Computed values

According to r²SCAN+rVV10, Tl2ScPuSe4 (space group P2/m) has an electron effective mass of 22.00 m_0.
At the r²SCAN level, AsIrLa (space group I41md) shows a ratio of absorption cross-section to particle volume for a small sphere suspended in water at wavelengths of 400 to 700 nm of 16 μm²/μm³ and a ratio of absorption cross-section to particle volume for a small sphere suspended in water at wavelengths of 700 to 1350 nm of 5.4 μm²/μm³.
At the r²SCAN level, Ge6NV10 (space group P-31m) shows an elastic stiffness C11 of 267 GPa, an elastic stiffness C12 of 63.2 GPa, an elastic stiffness C13 of 38.2 GPa, an elastic stiffness C33 of 274 GPa, an elastic stiffness C44 of 111 GPa and an elastic stiffness C15 of 10.6 GPa.
According to r²SCAN, Nb2WB2 (space group P4/mbm) has a calculated energy gap of 0.0 eV.
According to r²SCAN, Cu8Ni4Sr (space group I4/mmm) has a volume of 13 Å^3/atom.
At the r²SCAN level, CoCr2Ru (space group Pmmm) shows a minimum Co–Ru interatomic distance of 2.53 Å and a shortest Cr–Cr bond length of 2.53 Å.
According to r²SCAN, B6C3Th2Zr (space group P6/mmm) has a mean imaginary part of the interband dielectric function from 800 to 2500 nm of 36.
According to r²SCAN+U, B3BiNiO7 (space group Aem2) has a principal EFG component Vzz at the Bi site of -45.0 ×10²¹ V/m², a bismuth electric field gradient (EFG) asymmetry parameter of 0.17, an abs(CQ) for Bi of 459 MHz, a highest nuclear quadrupole resonance frequency of bismuth of 76.4 MHz, a principal EFG component Vzz at the Ni site of -5.10 ×10²¹ V/m² and a nickel electric field gradient (EFG) asymmetry parameter of 0.06.
According to r²SCAN, Au2MgSr2 (space group P4/mbm) has an abs(CQ) for Mg of 3.76 MHz and a highest nuclear quadrupole resonance frequency of magnesium of 1.13 MHz.
At the r²SCAN level, Y5Co2Sb (space group Fmmm) shows a rigidity modulus of 27.8 GPa, a Young's modulus E of 72.3 GPa, a Poisson coefficient of 0.30, a crystallographic density Dx of 5.72 g/cm^3, a bulk modulus (K) of 60.5 GPa and a universal anisotropy index A^U of 1.3.
According to r²SCAN+U, CrCsF6Ga (space group Imma) has a n(Cs 5p) per atom summed over filled states of 6.0, a VBM-referenced center of mass of the occupied Cs 5p partial DOS of -9.38 eV, a n(Ga 4s) per atom summed over filled states of 0.4, a VBM-referenced center of mass of the occupied Ga 4s partial DOS of -10.05 eV, a n(Ga 4p) per atom summed over filled states of 0.6 and a VBM-referenced center of mass of the occupied Ga 4p partial DOS of -8.05 eV.
According to r²SCAN, NbV4W3 (space group Pmmm) has an elastic stiffness C11 of 336 GPa, an elastic stiffness C12 of 189 GPa, an elastic stiffness C13 of 180 GPa, an elastic stiffness C22 of 282 GPa, an elastic stiffness C23 of 231 GPa and an elastic stiffness C33 of 292 GPa.
At the r²SCAN level, Li2BiPaO6 (space group R-3) shows a calculated energy gap of 2.3 eV.
According to r²SCAN+rVV10, As4Ba2Be2Ce (space group C2/m) has a density of states effective mass for electrons of 13 m_0, a CB effective density of states at 300 K of 1.2e+21 cm⁻³, a gap to the next-higher conduction band of 0.04 eV, a hole effective mass of 0.94 m_0, a density of states effective mass of holes of 1.9 m_0 and an effective density of states in the valence band at 300 K of 6.8e+19 cm⁻³.
At the r²SCAN level, LaPt4Zn (space group P-6m2) shows a mean imaginary part of the interband dielectric function from 800 to 2500 nm of 41.
At the r²SCAN level, Al2CuIr2PdTi2 (space group P-4m2) shows a mean imaginary part of the interband dielectric function from 800 to 2500 nm of 22.